1. non-crystalline SiCN hydrogenated to 39 at.% H (cell formula Si36N22C28H54), reaction Si-N + H2 → Si-H + H-N of one molecule with one Si-N bond, at one 1.79 Å bond picked for a low transition state, with the attacked Si bonded to 1 N and 3 C, and the leaving N to 3 Si at angles of 106° and 115° to the bond, with the molecule beside it, before it reacts: r2SCAN+rVV10 (remark: the glass is a bond-switching model) interatomic distance from the attacked Si center to the leaving-group N 1.79 Å, Si(attacked)–H(attacking, from the molecule) distance 6.12 Å, attacking hydrogen–transferred hydrogen separation 0.75 Å, internuclear distance r from the migrating H to the leaving-group N 4.60 Å
2. pristine rhodium (111) substrate, N atom (in C6H18N3Si; bonded to 2 C and Si) of reacted SiH(NMe2)3 (split into C6H18N3Si (on Rh) and H (on Rh)), coverage 1.01 per nm²: PBEsol ΔSCF on r2SCAN+rVV10 geometries (remark: not checked against measurements; other products may be lower; the hole is probably overscreened in this small cell) work-function-corrected N 1s BE shift (adsorbate-free surface Φ added) relative to N coordinated to 2 C and one Si in tris(dimethylamino)silane (TDMAS) vapor -0.19 eV
3. tetragonal thallium copper sulfide (TlCu6S4) (No. 139), r2SCAN structure: r2SCAN + Boltzmann transport with a constant mean free path (remark: this method missed its lab check; so anisotropic that a polycrystal's value can lie far from the mean) 295 K ordinary Hall coeff. (low field, B along a, − for electrons, + for holes) 6.18 ×10⁻¹⁰ m³/C, ordinary Hall coefficient R_0 in the low-field limit (T = 295 K, H ∥ c, negative for electrons) 9.94 ×10⁻¹⁰ m³/C, directionally averaged low-field Hall coefficient R_0 at T = 295 K 7.43 ×10⁻¹⁰ m³/C
4. amorphous InGaZnO4, Ga atom (bonded to 4 O; 3.93 Å from the defect) at an O vacancy holding one H (charge -1; as H on metal; the missing O was bonded to 1 In and 2 Zn; nearest metals Zn at 1.9 Å, In at 2.2 Å, Zn at 2.4 Å, Ga at 3.0 Å and Zn at 3.5 Å): r2SCAN meta-GGA (remark: not checked against measurements; a learned potential made the glass; metals trap two of the electrons, and in HSE06 such forms are almost never as stable as charge +1; without the cell's charged background, about 0.2 eV higher per unit of positive charge; with the core hole its sign may differ) initial-state Ga 1s core-level binding energy shift relative to the Ga average in the defect-free film 0.25 eV, Ga 1s BE shift (initial state only, same atom, defective minus pristine) -0.14 eV